We ran r2SCAN on RbBa4O4 in I4/mmm and found that its bulk modulus is 13 GPa.
When MnCr2O8 in P-3 is calculated with r2SCAN+U+rVV10, the bulk modulus is 31 GPa.
When Rb(As4O6)(BF4) in F-43m is calculated with DD-RSH-CAM with spin-orbit coupling, the theoretical excess of the least direct gap over the band gap by DD-RSH-CAM is 0.15 eV.
We ran r2SCAN on a (110)-oriented Lu2RuAl surface in Fm-3m and found that its work function is 3.66 eV.
We ran r2SCAN on GaAlC2H6Te2 in P2 and found that its theoretical least direct gap is 1.77 eV.
When BaPbScTaO6 in R3m is calculated with r2SCAN, the shear modulus is 78 GPa and the Young's modulus is 198 GPa.
When FeNi6Si in P4/mmm is calculated with r2SCAN, the shear modulus is 108 GPa and the Young's modulus is 280 GPa.
We ran r2SCAN on Cs2Na2SnSi11As10P2 in Pm and found that its volume is 27.9 Å³/atom.
When In2GaO4F in Pnma is calculated with r2SCAN, the theoretical band gap is 1.97 eV.
When La4FeIr5 in C2/m is calculated with PBEsol, the bulk modulus is 126 GPa.
When a H_{i} center in Ag2CdSnSeS3 in Cm is calculated with r2SCAN+rVV10, against HSE06's band edges, the formation energy of interstitial H⁺ at the valence-band top is 0.46 eV.
We ran PBEsol on Ba3Sr4Ge13 in P21/m and found that its volume is 26.0 Å³/atom.
When Ti3Ta18Nb3Hg5Cd in Cmm2 is calculated with r2SCAN, the energy of formation is 0.02 eV/atom.
When Ti2GeO6 in I4/m is calculated with r2SCAN, the mean surface energy of the equilibrium shape is 0.70 J/m², the share of the equilibrium shape on its main form of face is 73 %, the flatness of the equilibrium shape is 1, the elongation of the equilibrium shape is 2.11, the sphericity of the equilibrium shape is 0.81 and the formation energy of a 5 nm particle is -2.703 eV per atom.
When NaPrO2 in I41/amd is calculated with r2SCAN+rVV10 (remark: 4f moments left out), the net moment is 0.00 μB/atom.
When a (11-22)-oriented MgAs2O6 surface in P-31m is calculated with PBEsol, the surface energy is 1.06 J/m2.